Simulation summary

When the reaction Ru(CH2CHCH2)2(cod)* → Ru(CH2CHCH2)(CH2CHCH)(cod)* + H* on Ru(0001) precovered with 7.5 NH per nm² (1.59 nm² cell, cod: 1,5-cyclooctadiene) is calculated with r2SCAN+rVV10//rev-vdW-DF2 (remark: the same calculation in rev-vdW-DF2 missed its lab check on clean surfaces' barriers; the layer has a lower arrangement that the search missed; any barrier to entering the layer is left out), the transition-state energy relative to the gas-phase reactant is -1.04 eV.
We ran rev-vdW-DF2 on the elementary step MoO2I2* → MoOI2* + O* on O-covered Mo(110) with 10.7 preadsorbed O atoms per nm² (surface cell area 1.12 nm²) (remark: this method missed its lab check on clean surfaces' barriers; the layer has a lower arrangement that the search missed; the barrier may be far too high, as the path may not begin at the reactant's lowest pose; the layer rearranges into a higher form than its reference, and a lower one may exist) and found that its transition-state energy relative to the gas-phase reactant is -2.76 eV and its change in transition-state energy from the clean surface, with both energies relative to the gas is 3.10 eV.
When the reaction Ir(MeCp)(chd)* → Ir(cyclo[CH2CHCHCHCHCH])(MeCp)* + H* on Ir(211) precovered with 7.7 NH per nm² (1.82 nm² cell, chd: 1,3-cyclohexadiene) is calculated with r2SCAN+rVV10//rev-vdW-DF2 (remark: the same calculation in rev-vdW-DF2 missed its lab check on clean surfaces' barriers; the barrier may be far too high, as the path may not begin at the reactant's lowest pose; the barrier may be too low, as DFT didn't follow the whole path; DFT didn't follow the whole path), the transition-state energy relative to the gas-phase reactant is -0.55 eV.
When the bond-breaking step RhCl(CO)2* → Rh(CO)2* + chlorine adatom on rhodium (211) with a preadsorbed CH3 density of 7.5 nm⁻² (surface cell area 1.07 nm²) is calculated with rev-vdW-DF2 (remark: this method missed its lab check on clean surfaces' barriers; the barrier may be too high, as the path starts above the reactants' lowest state; the saddle has no imaginary mode on a rigid slab), the transition-state energy relative to the gas-phase reactant is -1.65 eV.